Computed values

[DFT (PBEsol)] Ni2Ge (P63/mmc), +3% uniaxial strain along [0001]: unit-cell edge length a = 3.951 Å, c-axis length = 5.167 Å, ρ_calc = 9.035 g/cm³, nearest-neighbor distance averaged over all atoms = 2.382 Å, d_min(Ni–first shell) = 2.281 Å, longest Ni–neighbour distance in the first coordination sphere = 2.621 Å; vs experiment: unstrained Ni2Ge (B8_1, P63/mmc): a = 3.934, c = 5.056 Å
[DFT (PBE)] V4PrP12 (Immm): volume per atom = 16.7 A^3/atom
[MACE-MPA-0 (machine-learned potential)] TaAlPb2O6 (P4/mmm): bulk modulus B = 170 GPa
[r²SCAN+rVV10] AlGaNP (P3m1), -3% biaxial strain in the (10-10) plane: volume per atom = 14.9 A^3/atom
[MACE-MPA-0 (machine-learned potential)] InCo4Ge3 (R3): volume per atom = 13.3 A^3/atom
[DFT (r2SCAN)] Al3Sc4N7 (R3m): conduction-band effective mass = 0.40 m₀
[GFN1-xTB (tight binding)] Ti5S8 (C2/m), +2.4% biaxial strain in the (001) plane (remark: doubtful: it relaxed to a cell whose proportions differ from the given one's by over 8%): volume per atom = 18.4 A^3/atom
[optB88-vdW] rock-salt SrSe (Fm-3m), at 4 GPa: calculated minimum direct energy gap = 2.937 eV; vs experiment: SrSe (NaCl structure, Fm-3m) at ambient pressure: smallest direct gap 4.47 eV (2 K, at X)
[PBE+D3(BJ)] TiCaO2Cl2 (Pmm2) (remark: without LO-TO splitting): ω_max(Γ) = 563 cm⁻¹
[DFT (PBEsol)] Pd4SiGe3 (Pm), at 5 GPa: density of states within about 0.2 eV of the Fermi energy = 0.238 states/eV per atom
[PW91+SOC] simple cubic Sb (remark: doubtful): density of states within about 0.2 eV of the Fermi energy = 0.515 states/eV per atom
[DFT (PBE)] Hf4CN3 (Pmmm): unit-cell edge length a = 3.234 Å, b = 4.550 Å, c-axis length = 6.463 Å, ρ_calc = 13.41 g/cm³, nearest-neighbor distance averaged over all atoms = 2.268 Å, d_min(Hf–first shell) = 2.265 Å